First-principles data

r²SCAN gives tin on the aluminum site (site 4 of 5) in Al5As3InP3 [No. 156] (6.67% Sn substitution) a cell parameter a of 3.722 Å, a c of 18.20 Å, an average of the 8 shortest interatomic distances from the doping site of 2.759 Å and a ΔV_atom/V_atom of 2.015 %.
TM predicts that the (11-20) facet of CdInSSb [No. 160] (11.0 Å thick film) (remark: doubtful: it includes the strain energy of another functional's geometry) has a γ_surf of 0.33 J/m².